First-principles data

formula & case & method & remark & Hirshfeld charge on the Zr atom [e] & least positive Hirshfeld charge on one dimethylamido ligand [e] & most positive Hirshfeld charge on one dimethylamido ligand [e] & Hirshfeld charge on the siloxo ligand [e] & Hirshfeld spin population on the Zr atom & Hirshfeld spin population on each dimethylamido ligand \\
\hline
gaseous Zr(NMe2)3(OSiH3)⁻ & doublet, anion of: tris(dimethylamido)(siloxo)zirconium & ωB97X-D3(BJ) & the ion is at best metastable & 0.53 & -0.37 & -0.35 & -0.48 & 0.76 & 0.07 \\